Computed values

Calculations on tin at the indium position (SnIn) (12-fold site) in In-Ga compound In$_3$Ga$_2$ in #139 (site fraction 1/15) with PBE+D3(BJ) (remark: doubtful) yield a density of states within about 0.4 eV of the Fermi level of 0.413 states/eV per atom.

With rev-vdW-DF2, we obtain for SnGe (tin germanide) in #156 a density of states within about 0.4 eV of the Fermi level of 0.151 states/eV per atom.

With MS2, we obtain for fluorine at the oxygen position (FO) in CaPd$_3$O$_4$ (calcium palladium oxide) in #223 (site fraction 1/16) a density of states within about 0.4 eV of the Fermi level of 0.173 states/eV per atom.

With PBEsol, we obtain for a neutral molybdenum monovacancy (VMo) (next to 6 Mo and 2 Ta) in Ta-Mo compound TaMo in #166 (calculated in a cell of 32 atoms) a density of states within about 0.4 eV of the Fermi level of 0.827 states/eV per atom.